At the SevenNet-0 (machine-learned potential) level, hexagonal Ca2PtAuP2 in P-6m2 shows a bulk modulus B_0 of 75 GPa.
According to DFT (PBEsol), BaB2SnO6 in R-3 (-1.5% biaxial strain in the (0001) plane, other dimensions held) has a ΔE vs. the undeformed cell of 5.619 meV atom⁻¹ and an average in-plane stress (σ_xx + σ_yy)/2 (tensile > 0) of -4.811 GPa.
At the r²SCAN+rVV10 level, hexagonal ZrTiGe in P-62m (remark: doubtful: it includes the strain energy of another functional's geometry) shows a formation energy from the elements of -0.9 eV per atom.
According to DFT (r2SCAN), K3MgZnBiO6 in C2 has a V/N of 14 Å3/atom.
At the optB88-vdW level, trigonal Sn4HfS4Se6 in P3m1 shows a V/N of 26 Å3/atom.
At the r²SCAN-L level, orthorhombic La4Pt4SbP3 in Imm2 (at the lattice parameters of La4Pt4SbAs3) shows an electronic DOS in a window of about ±0.4 eV centered on the Fermi energy of 0.377 states/eV per atom.
According to rSCAN, tetragonal Cu2InAlSe4 in I-4 has a formation energy from the elements of -0.7 eV per atom.
At the DFT (PBEsol) level, Ti2C in P-3m1 shows a basal-plane ρλ of 11.65 10⁻¹⁶ Ω m², a product of resistivity and electron mean free path along the c direction of 26.22 10⁻¹⁶ Ω m² and a structural energy difference relative to the Fd-3m form of 55.68 meV atom⁻¹.